According to r²SCAN, MgS2 (11-20) [R-3m, #166] (5.9 Å thick film) has a conduction band minimum below the vacuum level of 3.5 eV.
At the HSE06@PBE level, AlIn3N4 (11-20) [P3m1, #156] (5.1 Å thick film) shows a conduction band minimum below the vacuum level of 4.5 eV.
At the vdW-DF-cx level, La2KRbTe4 (010) [C2/m, #12] (7.1 Å thick film) shows a conduction band minimum below the vacuum level of 2.7 eV.
At the HSE06 level, GaIn4PAs4 (100) [I-4m2, #119] (4.2 Å thick film) shows a conduction band minimum below the vacuum level of 3.5 eV.
Measurements on Y2O3 (Ia-3) find an electron affinity of 1.84 eV. According to LDA, A-type Y2O3 (11-20) (5.5 Å thick film) has a conduction band minimum below the vacuum level of 2.1 eV.
Experimentally, WO3 (P21/c) has an electron affinity of 6.4 eV. At the HSE06 level, tetragonal WO3 (100) [P4/ncc, #130] (7.9 Å thick film) shows a conduction band minimum below the vacuum level of 6.2 eV.
According to PBEsol, the (110) surface of Pb2SSe [P4/mmm] (9.0 Å film) has a conduction band minimum below the vacuum level of 3.7 eV.
According to RPBE, AlGa4P5 (100) [I-4m2, #119] (3.9 Å thick film) has a conduction band minimum below the vacuum level of 3.4 eV.
At the LDA level, a nanosheet of MoSTe [R3m, #160] (number of layers: 2) (remark: doubtful) shows a conduction band minimum below the vacuum level of 6.0 eV.
At the PBE+D3 level, Ga2InAs3 (010) [Imm2, #44] (18.3 Å thick film) shows a conduction band minimum below the vacuum level of 4.2 eV.
According to HSE06@PBE, a sheet of HfZrS2Se2 [Cm] (2 layers) (remark: doubtful) has a conduction band minimum below the vacuum level of 4.8 eV.
At the PBEsol level, K2PtCl6-type TiRb2Cl6 (111) (11.8 Å thick film) shows a conduction band minimum below the vacuum level of 4.4 eV.
According to PBE, MoSi3C4 (11-20) [P3m1, #156] (6.2 Å thick film) has a conduction band minimum below the vacuum level of 4.8 eV.
At the PBEsol level, the (11-20) surface of Ag2ClBr [R-3m] (7.9 Å film) shows a conduction band minimum below the vacuum level of 4.7 eV.
At the HSE06 level, AgBaAs (11-20) [P63/mmc, #194] (4.6 Å thick film) shows a conduction band minimum below the vacuum level of 2.4 eV.
According to HSE06@PBE, a nanosheet of ZrSSe [P3m1, #156] (number of layers: 2) (remark: doubtful) has a conduction band minimum below the vacuum level of 4.9 eV.